First-principles data

zero-dimensional perovskite tetracesium lead hexabromide by r²SCAN+D3 (remark: the highest of several in any direction) → ωLO(Γ) 129 cm^-1
hexagonal cadmium(II) sulfide by r²SCAN+D4 (remark: the highest of several in any direction) → ωLO(Γ) 299 cm^-1; vs experiment: zone-centre LO phonon 306 cm⁻¹ (wurtzite)
wittichenite BiCu3S3 by r²SCAN+D3 (remark: the highest of several in any direction) → ωLO(Γ) 358 cm^-1
scheelite-type lead molybdenum oxide by GGA-PBE (remark: the highest of several in any direction) → ωLO(Γ) 862 cm^-1
platinum(IV) selenide (P-3m1) by B3LYP (remark: it relaxed far from the starting structure; the highest of several in any direction) → ωLO(Γ) 231 cm^-1
chalcostibite copper antimony disulphide (Pnma) by revPBE (remark: the highest of several in any direction) → ωLO(Γ) 318 cm^-1
rutile zinc(II) fluoride by r²SCAN (remark: the highest of several in any direction) → ωLO(Γ) 506 cm^-1
tetrapotassium hexaniobate (Pna21) by revPBE+D3 (remark: the highest of several in any direction) → ωLO(Γ) 918 cm^-1
rutile manganous fluoride by DFT-LDA (remark: the highest of several in any direction) → ωLO(Γ) 490 cm^-1
sodium nitrite (Imm2) by PBE0 (remark: the highest of several in any direction) → ωLO(Γ) 1476 cm^-1
chalcopyrite copper thiogallate (I-42d) by r²SCAN+rVV10 (remark: the highest of several in any direction) → ωLO(Γ) 395 cm^-1
tetragonal bismuthyl iodide (P4/nmm) by HSEsol (remark: the highest of several in any direction) → ωLO(Γ) 518 cm^-1
zinc chromite (Fd-3m) by HSEsol (remark: the highest of several) → ωLO(Γ) 736 cm^-1
wurtzite gallium mononitride by revPBE (remark: the highest of several in any direction) → ωLO(Γ) 686 cm^-1; vs experiment: zone-centre LO phonon 735 cm⁻¹ (wurtzite, 298 K, A1, Raman)
anatase (titanium(IV) oxide) by HSE (remark: the highest of several in any direction) → ωLO(Γ) 883 cm^-1
zirconium trisulphide (P21/m) by r²SCAN+rVV10 (remark: the highest of several in any direction) → ωLO(Γ) 533 cm^-1
lithium yttrium fluoride (I41/a) by PBE0 (remark: the highest of several in any direction) → ωLO(Γ) 576 cm^-1
Li3NiCoMnO6 (C2) by r²SCAN+D3 (remark: the highest of several in any direction; with HSE06's ε∞) → ωLO(Γ) 712 cm^-1
xenotime yttrium(III) phosphate by HSEsol (remark: the highest of several in any direction) → ωLO(Γ) 1218 cm^-1
cubic spinel zinc gallium oxide by HSE (remark: the highest of several) → ωLO(Γ) 679 cm^-1
tetragonal sodium tetrathioantimonate (P-421c) by r²SCAN0 (remark: the highest of several in any direction) → ωLO(Γ) 423 cm^-1
type-a potassium trifluorocuprate(II) by r²SCAN (remark: the highest of several in any direction; with HSE06's ε∞) → ωLO(Γ) 565 cm^-1
zincite (zinc monoxide) by HSE (remark: the highest of several in any direction) → ωLO(Γ) 586 cm^-1; vs experiment: zone-centre LO phonon 590 cm⁻¹ (wurtzite)
K3SbS4 (Cmc21) by PBE0 (remark: the highest of several in any direction) → ωLO(Γ) 401 cm^-1